DFT results

Ag1 Mg1 Sc4, thin (101)-oriented layer, approximately 13 Å thick, with Zr on the outermost Sc sites; PBEsol+SOC; E_vac − EF 3.53 eV
Au1 In3 Ni2 Y3 (P-62m, no. 189); PBEsol; formation energy -0.60 eV atom⁻¹
Ga1 La1 Rh1 (P-62m, no. 189); PET-MAD-S 1.6 (machine-learned potential) (remark: without LO-TO splitting); maximum zone-center phonon frequency (no LO-TO splitting) 176 cm-1
Br1 Ca1 H1 S1 (P6_3mc, no. 186); HSE06; calculated VBM–CBM gap 5.36 eV
As1 Hg1 In1 Se1 (R3m, no. 160), cadmium on the indium site, substitution level 1/7; PET-OMat-S (machine-learned potential); substitution energy 0.59 eV
Mg3Y2Au4 (P-3m1), (10-10) surface, 8.2 Å film; r2SCAN; mean distance to the closest neighbouring atom 2.793 Å; slab thickness between the outermost nuclei 6.177 Å; minimum atomic pair distance r_min 2.720 Å
Mn3 Si1 Ti2(10-10) (P6_3/mmc, no. 194), 8.2 Å slab; PET-OMat-S (machine-learned potential); surface energy γ 2.55 J/m²
Mg3 Nb6 O11 (P-3m1, no. 164); revM11; calculated largest eigenvalue gap in the neighborhood of the Fermi level 6.584 eV; calculated E_gap (HOMO-LUMO) 6.584 eV
ordered MoP0.75As1.25 (Cm, no. 8), neutral phosphorus antisite on the molybdenum site (next to 5 As and 3 P), calculated in a cell of 36 atoms; HSE06; electronic DOS in a window of about ±0.4 eV centered on the Fermi energy 0.203 states/eV per atom
KRbAg2O4 (Amm2); AM05; atomic volume 20.7 Å³ per atom
Ga2 In1 La1 Pt1(100) (P4/nmm, no. 129), 6.6 Å slab; r2SCAN+D3(BJ); E_vac − EF 4.03 eV
Ag3 Au2 In2 (C2/m, no. 12), copper on the silver site (next to 5 Ag, 4 Au and 3 In), substitution level 1/12; LDA (remark: doubtful: it includes the strain energy of another functional's geometry); substitution energy 0.35 eV
Ag1 B2 Ba2 O6 (C2/m, no. 12); HLE17; electronic DOS in a window of about ±0.4 eV centered on the Fermi energy 0.135 states/eV per atom
ordered NiSe0.5S1.5 (P-3m1, no. 164), isolated sheet, thickness 1 layer; rVV10; CBM depth below vacuum 5.30 eV
SrRu2GeP (I4mm), neutral O interstitial, 25-atom cell; TM; electronic DOS in a window of about ±0.4 eV centered on the Fermi energy 0.383 states/eV per atom
Ba5 Bi3 (P6_3/mcm, no. 193), lanthanum on the barium site (14-fold site), substitution level 1/20; PET-OMAD-S (machine-learned potential); substitution energy 0.92 eV
Ag1 F4 Mg1 (P2_1/c, no. 14), neutral magnesium antisite on the silver site, relative to the pure elements, supercell of 24 atoms; r2SCAN (remark: doubtful: it includes the strain energy of another functional's geometry); E_form -7.35 eV
Cd3 S2 Se2 Te2 Zn3 (Cm, no. 8); r2SCANh; calculated VBM–CBM gap 1.33 eV
Mo3 Se8 V1 (Pmm2, no. 25), sulfur on the selenium site (site 2 of 4), 3.12% S-doped; HSE03; electronic DOS in a window of about ±0.4 eV centered on the Fermi energy 0.269 states/eV per atom
S1 Te1 (C2, no. 5); optB88-vdW; calculated VBM–CBM gap 0.55 eV
Cr1 O2 Sn1 (R-3m, no. 166), neutral vacant tin site, calculated in a cell of 28 atoms; r2SCAN; mean radial shift ⟨Δr⟩ of the defect's first neighbours (negative if inward) 0.055 Å; max. displacement of host atoms 0.213 Å
Al2PSb (I-42d), (110) surface, 6.2 Å film; HSE06; calculated minimum direct energy gap 0.650 eV
ordered Sn0.2Ge0.8S0.2Se0.8(11-20) (R3m, no. 160), 3.9 Å slab; PBEsol; CBM depth below vacuum 3.90 eV
ordered Sn0.75Ge0.25Te0.625Se0.375 (Immm, no. 71); HSE06 (remark: doubtful: it includes the strain energy of another functional's geometry); mixing energy relative to Sn3GeTe4 and Sn3GeSe4 in the P4/mmm structure 4.404 meV atom⁻¹